We ran RPBE on r²SCAN geometries on solute Fe atoms in RuSi in Pm-3m (chemical potentials bounded by the elemental phases or spontaneous vacancy formation, competing compounds not considered) (remark: the same calculation in r2SCAN missed its lab check) and found that its equilibrium activation energy of diffusion by Si vacancies, from its most stable site (Ru-rich) is 3.31 eV and its equilibrium activation energy of diffusion by Si vacancies, from its most stable site (Si-rich) is 4.73 eV.

When solute K atoms in CoSi2 in Fm-3m (chemical potentials bounded by the elemental phases or spontaneous vacancy formation, competing compounds not considered) is calculated with RPBE on r²SCAN geometries (remark: the same calculation in r2SCAN missed its lab check; this route is in doubt), the equilibrium activation energy of diffusion by Si vacancies, from its most stable site (Co-rich) is 0.85 eV and the equilibrium activation energy of diffusion by Si vacancies, from its most stable site (Si-rich) is 2.01 eV.

When solute Na atoms in NiSi2 in Fm-3m (chemical potentials bounded by the elemental phases or spontaneous vacancy formation, competing compounds not considered) is calculated with DFT-r2SCAN (remark: this method missed its lab check), the equilibrium activation energy of diffusion by Si vacancies, from its most stable site (Ni-rich) is 1.42 eV and the equilibrium activation energy of diffusion by Si vacancies, from its most stable site (Si-rich) is 1.59 eV.

We ran PBEsol on r²SCAN geometries on dissolved Co in TiSi2 in Cmcm (rich limits set by the pure elements or spontaneous vacancies, ignoring other compounds) (remark: the same calculation in r2SCAN missed its lab check) and found that its equilibrium activation energy of diffusion by Si vacancies, from its most stable site (Ti-rich) is 1.57 eV and its equilibrium activation energy of diffusion by Si vacancies, from its most stable site (Si-rich) is 2.83 eV.

We ran optB86b-vdW on r²SCAN geometries on solute Li atoms in TiSi in Pnma (chemical potentials bounded by the elemental phases or spontaneous vacancy formation, competing compounds not considered) (remark: the same calculation in r2SCAN missed its lab check) and found that its equilibrium activation energy of diffusion by Si vacancies, from its most stable site (Ti-rich) is 3.59 eV and its equilibrium activation energy of diffusion by Si vacancies, from its most stable site (Si-rich) is 6.81 eV.

We ran optB86b-vdW on r²SCAN geometries on solute Bi atoms in MoSi2 in I4/mmm (chemical potentials bounded by the elemental phases or spontaneous vacancy formation, competing compounds not considered) (remark: the same calculation in r2SCAN missed its lab check; may not be converged with the cell's size; this route is in doubt) and found that its equilibrium activation energy of diffusion by Si vacancies, from its most stable site (Mo-rich) is 1.46 eV and its equilibrium activation energy of diffusion by Si vacancies, from its most stable site (Si-rich) is 2.15 eV.

When solute Sb atoms in ZrSi2 in Cmcm (chemical potentials bounded by the elemental phases or spontaneous vacancy formation, competing compounds not considered) is calculated with DFT-r2SCAN (remark: this method missed its lab check), the equilibrium activation energy of diffusion by Si vacancies, from its most stable site (Zr-rich) is 0.84 eV and the equilibrium activation energy of diffusion by Si vacancies, from its most stable site (Si-rich) is 1.63 eV.

We ran optB86b-vdW on r²SCAN geometries on dissolved Ga in NbSi2 in P6222 (rich limits set by the pure elements or spontaneous vacancies, ignoring other compounds) (remark: the same calculation in r2SCAN missed its lab check) and found that its equilibrium activation energy of diffusion by Si vacancies, from its most stable site (Nb-rich) is 2.33 eV and its equilibrium activation energy of diffusion by Si vacancies, from its most stable site (Si-rich) is 3.13 eV.